DFT results

Calculations on HCHO/NiAl(100) (Al-terminated) with rev-vdW-DF2 yield a shortest bond from adsorbate C to surface Al of 2.09 Å, a shortest bond from adsorbate O to surface Al of 1.87 Å, a C-H bond length within the adsorbate of 1.10 Å and a C-O bond length within the adsorbate of 1.50 Å.
With rev-vdW-DF2, we obtain for C2H4 on Al/Cu-terminated θ-CuAl2(101) a shortest bond from adsorbate C to surface Al of 2.03 Å, a longest C-H bond length within the adsorbate of 1.11 Å and a C-C bond length within the adsorbate of 1.53 Å.
With rev-vdW-DF2, we obtain for cyclo[CH2CH2CHCHCH] adsorbed on an Al/Cu-terminated η2-CuAl(001) slab (axes b < c < a) a shortest bond from adsorbate C to surface Al of 2.03 Å and a longest C-C bond length within the adsorbate of 1.56 Å.